Computed values

Ga6TeS2Se3, 2D slab
functional: LDA
remark: doubtful
electron affinity χ: 4.20 eV

SnGe2S5Se, sheet
functional: revPBE
remark: doubtful
electron affinity χ: 5.36 eV